Computed values

Formula, Space group, System, Method, Remark, Result
trigonal Cd3Se2Te, P3m1, "(11-20) facet, thickness t = 4.4 Å", PBEsol, -, ionization energy 5.59 eV
hexagonal CdCaAsCl, P-6m2, "(11-20) facet, thickness t = 7.0 Å", PBE, -, ionization energy 4.50 eV
CrS2, I-42d, "(110) surface, 5.4 Å film", LDA, "doubtful: the cells may differ in a second way, such as a distortion that only some of them made, so their differences needn't come from the stated change", surface energy -0.01 J/m2
monoclinic ordered W0.75Mo0.25Si2, C2/m, "neutral interstitial hydrogen atom, 36 atoms per supercell, pure elements as reference", r²SCAN, -, formation energy 1.55 eV
tetragonal LaNiBP, P4/nmm, -, PBEsol, -, lowest optical phonon at the zone centre (negative if imaginary) 59.62 cm⁻¹
Ge4STeSe2, Pm, -, LDA, doubtful: it includes the strain energy of another functional's geometry, energy of mixing from Ge4SSe3 and Ge4STe3 in the Pm structure 17.16 meV/atom
ZrV2N3, P-3m1, "(10-10) surface, 5.2 Å film", PET-MAD-S 1.6 (machine-learned potential), -, surface energy 2.29 J/m2
monoclinic ordered Sb2S1.5Te1.5, Cm, "2D slab, 1 monolayer", PBE+D3(BJ), -, hole mass (harmonic mean over directions) 0.356 m_e
triclinic Hf3ZrS7Se, P1, "yttrium at the hafnium position (site 2 of 3), 1 out of 6", PBEsol, doubtful: it includes the strain energy of another functional's geometry, substitution energy 0.35 eV
tetragonal Cs3ZnBr5, I4/mcm, "gallium at the zinc position, 1 out of 4", PBEsol, -, net spin moment of the cell 1.001 μB; largest spin moment on one atom 0.316 μB
rhombohedral BiAlO3, R3c, "lead at the bismuth position, 1 out of 8", PBEsol, -, net spin moment of the cell 0.923 μB; largest spin moment on one atom 0.184 μB
hexagonal TaMoS2Se2, P-6m2, "phosphorus at the sulfur position, at a (0001) biaxial strain of -3% (ordered structure's axes), site fraction 1/8", PBE+D3(BJ), doubtful, density of states within about 0.4 eV of the Fermi level 0.513 states/eV per atom
β-molybdenum disilicide, P6_222, "tantalum at the molybdenum position, 1 out of 9", PET-MAD-S 1.6 (machine-learned potential), -, substitution energy 0.26 eV
monoclinic TiV3Pd4Si4, Pm, -, LDA, -, net magnetic moment 0.00 μB/atom
monoclinic ordered Cd0.5Zn0.5Cl2, C2/m, "2D slab, 2-layer", LDA, -, calculated band gap 3.75 eV
hexagonal MoAl5, P6_322, "(10-10) facet, thickness t = 12.8 Å", EAM (force field), -, surface energy 1.33 J/m2